{"compound": "amorphous InGaZnO4 of low density (5.24 g/cm³)", "system": "O atom (bonded to 1 In, 1 Ga and 1 Zn; 2.84 Å from the defect) at an O vacancy holding one H (charge +1; as H on metal; the missing O was bonded to 1 In, 1 Ga and 1 Zn; nearest metals Zn at 1.9 Å, In at 2.2 Å, Zn at 2.7 Å, Ga at 2.9 Å and In at 3.2 Å)", "method": "LAK on r2SCAN geometries", "remark": "such values missed their lab check; a learned potential made the glass", "¹⁷O quadrupole coupling constant (C_Q) [MHz]": 4.98}